First-principles data

Calculations on Na4Sb3Br3 in Cm with PBEsol yield a mean first-shell distance at the Na site of 3.413 angstrom.